Simulation summary

At the TPSS level, a sheet of ordered InSe₀.₅S₀.₅ (space group R3m) (N = 2 layers) (remark: doubtful) shows an electron affinity of 4.7 eV.
According to DFT (PBEsol), the (110) surface of CsI (space group Fm-3m) (5.4 Å film) has an electron affinity of 1.5 eV. As measured, CsI (Pm-3m) has an electron affinity of 0.1 eV.
According to HSE06@PBE, the (101̄0) facet of AlInO₃ (aluminum indium oxide) (space group P6₃/mmc) (film thickness 8.5 Å) has an electron affinity of 3.9 eV.
According to PBE+D3(BJ), the (11-20) surface of CuPt-ordered GaAlAs2 (space group R3m) (18.0 Å film) has an electron affinity of 4.2 eV.